a-Ga₂₆Ge₁₂Te₆₂
functional: r2SCAN with HSE06's shift
remark: a learned potential made the glass
optical constant n at 1550 nm: 3.658

a-MgSiOxNy (Mg:Si = 50:50, O:N = 84:16)
functional: r2SCAN
remark: a learned potential made the glass
formation energy: -2.602 eV atom⁻¹

a-Ge₂₃Sb₂₉Se₃₉Te₉
functional: r2SCAN with HSE06's shift
remark: a learned potential made the glass; this method failed a lab check: Tauc gap, between like materials
calculated Tauc-plot optical bandgap: 0.681 eV

a-Ge₂₈Sb₂₀Te₅₂
functional: r2SCAN with HSE06's shift
remark: a learned potential made the glass
optical constant n at 1550 nm: 5.069

a-As₅S₃₅Si₁₀Te₅₀
functional: r2SCAN with HSE06's shift
remark: a learned potential made the glass
optical constant n at 1550 nm: 3.540

a-Ge₀.₄S₀.₄Si₀.₂
functional: HSE06
remark: a learned potential made the glass
calculated E_g excluding tail states: 1.81 eV

a-Ge₁₆S₂₀Te₆₄
functional: r2SCAN with HSE06's shift
remark: a learned potential made the glass; this method failed a lab check: Tauc gap, between like materials
calculated Tauc-plot optical bandgap: 0.414 eV

amorphous Ge36Se35Te29
functional: r2SCAN+rVV10
remark: a learned potential made the glass
dens.: 4.865 g/cm3
Young's modulus: 21.4 GPa
mean coordination number: 2.71
average bond length: 2.508 angstrom
formation energy: -0.0825 eV atom⁻¹